Ca$_{2}$BeN$_{2}$ (I4/mmm)
functional: r2SCAN, without spin-orbit coupling, over all directions
electron effective mass: 0.37 m_0

Ba$_{4}$BiSbO (I4mm)
functional: r2SCAN+rVV10
ΔH$_{f}$: -1.77 eV per atom

Ti$_{3}$Ag$_{2}$ (I4/mmm)
functional: r²SCAN
net magnetization: 0.09 μB/atom

Ag$_{2}$MnSnS$_{4}$ (I-4)
functional: r2SCAN, with HSE06's ε∞
static relative permittivity: 8.5